Simulation summary

rhombohedral Ca2InTaO6 (space group No. 146) by r²SCAN -> mean atomic volume 12.8 Å^3/atom
tetragonal Er2Be2SiO7 (space group No. 113) by r2SCANh -> mean atomic volume 10.2 Å^3/atom
tetragonal MgIn2GeN4 (space group No. 121) by HSE -> mean atomic volume 13.5 Å^3/atom
monoclinic GaGeO3 (space group No. 9) by r²SCAN -> mean atomic volume 12.4 Å^3/atom